Computed values

Task: estimate the r2SCAN-D4//ωB97X-D3(BJ) result for ion-pair production in the gas phase (e + InF$_{2}$Cl → InFCl⁺ + F⁻ + e) (remark: not checked against measurements).
Answer: minimum energy thermochemically required for the reaction at 0 K 9.69 eV

Task: estimate the PBE0-D3(BJ)//ωB97X-D3(BJ) result for the gas-phase dissociative ionization e⁻ + GaH2(OMe) → GaH(OMe)⁺ + H + 2 e⁻ (remark: not checked against measurements).
Answer: minimum energy thermochemically required for the reaction at 0 K 10.34 eV

Q: What does PBE0-D3(BJ)//ωB97X-D3(BJ) give for the gas-phase ion-pair formation e⁻ + ZnMe(OMe) → Zn(OMe)⁻ + CH3⁺ + e⁻ (remark: not checked against measurements)?
A: The minimum energy thermochemically required for the reaction at 0 K is 11.50 eV.

Q: What does ωB97M-V//ωB97X-D3(BJ) give for the gas-phase dissociative electron attachment e⁻ + HfCpCl → HfCl + Cp⁻ (remark: not checked against measurements; a ground state's spin is unsure; spin-contaminated)?
A: The minimum energy thermochemically required for the reaction at 0 K is 2.85 eV.

Q: What does PBE0-D3(BJ)//ωB97X-D3(BJ) give for the gas-phase dissociative electron attachment e⁻ + Me2S2 → CH3SS + CH3⁻ (parent molecule: dimethyl disulfide) (remark: not checked against measurements)?
A: The minimum energy thermochemically required for the reaction at 0 K is 2.48 eV.

Q: What does B2GP-PLYP-D3(BJ)//ωB97X-D3(BJ) give for the reaction SiH$_{3}$OO(g) + e⁻ → O$_{2}$(g) + SiH$_{3}$⁻(g) (parent molecule: silylperoxyl radical) (remark: not checked against measurements)?
A: The minimum energy thermochemically required for the reaction at 0 K is 0.73 eV.

Task: estimate the PBE0-D3(BJ)//ωB97X-D3(BJ) result for Pd⁻ formation from gaseous Pd(OAc) by electron attachment with loss of neutral OAc (remark: not checked against measurements).
Answer: minimum energy thermochemically required for the reaction at 0 K 2.22 eV

Q: What does B2GP-PLYP-D3(BJ)//ωB97X-D3(BJ) give for the gas-phase dissociative electron attachment e⁻ + InMe2(SH) → InMe(SH)⁻ + CH3 (remark: not checked against measurements)?
A: The minimum energy thermochemically required for the reaction at 0 K is 0.70 eV.

Q: What does B2GP-PLYP-D3(BJ)//ωB97X-D3(BJ) give for the gas-phase dissociative electron attachment e⁻ + Ga(NMe3) → Ga⁻ + NMe3 (remark: not checked against measurements; an atom's spin-orbit lowering may be too small)?
A: The minimum energy thermochemically required for the reaction at 0 K is 0.39 eV.

Task: estimate the B2GP-PLYP-D3(BJ)//ωB97X-D3(BJ) result for the gas-phase dissociative electron attachment e⁻ + InMe(OtBu) → In(OtBu) + CH3⁻ (remark: not checked against measurements).
Answer: minimum energy thermochemically required for the reaction at 0 K 0.60 eV

Task: estimate the B2GP-PLYP-D3(BJ)//ωB97X-D3(BJ) result for the gas-phase dissociative electron attachment e⁻ + SnCl3(OH) → SnCl3 + OH⁻ (remark: not checked against measurements).
Answer: minimum energy thermochemically required for the reaction at 0 K 1.83 eV

Task: estimate the B2GP-PLYP-D3(BJ)//ωB97X-D3(BJ) result for gas-phase negative ion formation via e⁻ + RuH$_{2}$(PF$_{3}$)$_{4}$ → RuH(PF$_{3}$)$_{4}$ + H⁻ (remark: not checked against measurements).
Answer: minimum energy thermochemically required for the reaction at 0 K 2.60 eV